Calculated properties

| Formula | Space group | Case | Theory | Result | experiment |
|---|---|---|---|---|---|
| Ga3Al3As2PSb3 | P31m, no. 157 | P31m order with 67% unlike pairs | GGA-PBE | unit-cell edge length a 7.239 Å; c-axis lattice parameter 6.906 Å; calculated density 4.430 g cm⁻³; avg. NN distance r_NN 2.502 Å | - |
| R8 tin | - | - | GGA-PBEsol | calculated density 6.523 g cm⁻³; avg. NN distance r_NN 2.848 Å; unit-cell edge length a 11.28 Å; c-axis lattice parameter 6.584 Å; average of the 4 shortest interatomic distances from the Sn site 2.873 Å | Sn (white tin, I41/amd): density = 7.3 g/cm³ (293 K) |
| MnFe6Pt | Cmmm, no. 65 | - | GGA-PBEsol | electronic density of states near the Fermi level (within about 0.2 eV) 1.048 states/eV per atom; spin polarization ratio near the Fermi energy 17.66 %; maximum local spin moment 2.477 μ_B | - |
| ScB2N3 | C2/m, no. 12 | - | DFT-LDA | average volume per atom 10.7 Å³/atom | - |